compound & space group & system & functional & remark & result \\
\hline
alpha-aluminum(III) oxide & R-3c & magnesium–hafnium defect pair (Mg_Al–Hf_Al) & PBE0 & - & pair binding energy for (Hf_Al-Mg_Al)¹⁺ from Hf_Al¹⁺ + Mg_Al⁰ (energy released on pairing) 0.25 eV; pair binding energy for (Hf_Al-Mg_Al)⁰ from Hf_Al¹⁺ + Mg_Al¹⁻ (energy released on pairing) 0.57 eV; pair binding energy for (Hf_Al-Mg_Al)¹⁻ from Hf_Al⁰ + Mg_Al¹⁻ (energy released on pairing) 0.13 eV; pair binding energy for (Hf_Al-Mg_Al)²⁻ from Hf_Al¹⁻ + Mg_Al¹⁻ (energy released on pairing) -0.15 eV \\
hafnium(IV) oxide & Pca21 & lanthanum–aluminum defect pair (La_Hf–Al_Hf) & HSE06 & the host may rearrange around Al_Hf–La_Hf(+1); the host may rearrange around La_Hf(+1) & pair binding energy for (Al_Hf-La_Hf)¹⁺ from Al_Hf⁰ + La_Hf¹⁺ (energy released on pairing) 1.44 eV \\
ordered Hf0.5Zr0.5O2 & Pc & vacancy–silicon defect pair (V_Zr–Si_Hf), alloy in an ordered configuration & HSE06 & Si_Hf–v_Zr(-4) may not be converged; Si_Hf–v_Zr can rearrange into a lower defect; v_Zr can rearrange into a lower defect & pair binding energy for (Si_Hf-V_Zr)⁴⁻ from Si_Hf⁰ + V_Zr⁴⁻ (energy released on pairing) 1.77 eV \\
4H-carborundum & - & titanium–silicon defect pair (Ti_Si–Si_C) & HSE06 & - & pair binding energy for Fermi level at the valence band maximum (energy released on pairing) 1.31 eV; pair binding energy for Fermi level in the middle of the gap (energy released on pairing) 0.38 eV; pair binding energy for Fermi level at the conduction band minimum (energy released on pairing) 0.47 eV; pair binding energy for neutral pair from neutral constituents (energy released on pairing) 0.38 eV \\
beta-trisilicon tetranitride & - & hydrogen–silicon defect pair (H_i–Si_N) & r2SCAN & - & pair binding energy for (Si_N-H_i)²⁺ from Si_N¹⁺ + H_i¹⁺ (energy released on pairing) -0.66 eV; pair binding energy for (Si_N-H_i)⁰ from Si_N¹⁻ + H_i¹⁺ (energy released on pairing) 2.31 eV; pair binding energy for (Si_N-H_i)²⁻ from Si_N¹⁻ + H_i¹⁻ (energy released on pairing) -0.06 eV \\
monoclinic zirconium(IV) oxide & P21/c & hydrogen–vacancy defect pair (H_i–V_Zr) & HSE06 & the host may rearrange around v_Zr–H_i(0); the host may rearrange around v_Zr(-1); v_Zr can rearrange into a lower defect & pair binding energy for (V_Zr-H_i)⁰ from V_Zr¹⁻ + H_i¹⁺ (energy released on pairing) 1.56 eV \\
low quartz (silicon(IV) oxide) & - & arsenic–arsenic defect pair (As_Si–As_Si) & PBE0 & the host may rearrange around As_Si–As_Si(0) & pair binding energy for (As_Si-As_Si)⁰ from As_Si¹⁻ + As_Si¹⁺ (energy released on pairing) 2.00 eV \\
B4 zinc monoxide & - & sulfur–chlorine defect pair (S_O–Cl_O) & HSE06 & the host may rearrange around S_O(+2) & pair binding energy for Fermi level at the valence band maximum (energy released on pairing) -0.21 eV \\
beta-Ga2O3 & C2/m & C on O's site next to Hf on Ga's site & r2SCAN & - & pair binding energy for (C_O-Hf_Ga)¹⁺ from C_O⁰ + Hf_Ga¹⁺ (energy released on pairing) -0.48 eV; pair binding energy for (C_O-Hf_Ga)¹⁻ from C_O²⁻ + Hf_Ga¹⁺ (energy released on pairing) 0.71 eV \\
cubic Y2O3 & Ia-3 & F on O's site next to Si on Y's site & HSE06 & - & pair binding energy for (F_O-Si_Y)³⁺ from F_O¹⁺ + Si_Y²⁺ (energy released on pairing) 0.12 eV; pair binding energy for (F_O-Si_Y)²⁺ from F_O¹⁺ + Si_Y¹⁺ (energy released on pairing) 0.34 eV; pair binding energy for (F_O-Si_Y)⁰ from F_O¹⁺ + Si_Y¹⁻ (energy released on pairing) 1.09 eV; pair binding energy for (F_O-Si_Y)¹⁻ from F_O⁰ + Si_Y¹⁻ (energy released on pairing) 1.14 eV; pair binding energy for (F_O-Si_Y)²⁻ from F_O¹⁻ + Si_Y¹⁻ (energy released on pairing) 0.90 eV \\
indium gallium zinc oxide & P2/m & vacancy–zinc defect pair (V_Ga–Zn_Ga), alloy in an ordered configuration & r2SCAN & the host may rearrange around Zn_Ga–v_Ga(0); the host may rearrange around v_Ga(0); v_Ga can rearrange into a lower defect & pair binding energy for (Zn_Ga-V_Ga)⁰ from Zn_Ga⁰ + V_Ga⁰ (energy released on pairing) 0.79 eV \\
hafnium(IV) silicate & I41/amd & vacancy–silicon defect pair (V_Hf–Si_Hf) & PBE0 & Si_Hf–v_Hf(-4) may not be converged; v_Hf(-4) may not be converged & pair binding energy for (Si_Hf-V_Hf)⁴⁻ from Si_Hf⁰ + V_Hf⁴⁻ (energy released on pairing) 3.29 eV \\
fluorite calcium difluoride & - & calcium divacancy (V_Ca–V_Ca) & HSE06 & v_Ca–v_Ca(-3) may not be converged & pair binding energy for (V_Ca-V_Ca)³⁻ from V_Ca²⁻ + V_Ca¹⁻ (energy released on pairing) -0.41 eV \\
A-type lanthanum sesquioxide & - & zirconium–fluorine defect pair (Zr_La–F_O) & HSE06 & a level of F_O–Zr_La(-2) may be missing & pair binding energy for Fermi level at the conduction band minimum (energy released on pairing) 0.45 eV \\
hexagonal gallium mononitride & - & sulfur–magnesium defect pair (S_N–Mg_Ga) & r2SCAN & - & pair binding energy for (Mg_Ga-S_N)⁰ from Mg_Ga¹⁻ + S_N¹⁺ (energy released on pairing) 0.63 eV \\
wurtzite aluminium nitride & P63mc & boron–boron defect pair (B_Al–B_Al) & r2SCAN & - & pair binding energy for (B_Al-B_Al)¹⁺ from B_Al⁰ + B_Al¹⁺ (energy released on pairing) 0.69 eV; pair binding energy for (B_Al-B_Al)⁰ from B_Al⁰ + B_Al⁰ (energy released on pairing) -0.09 eV \\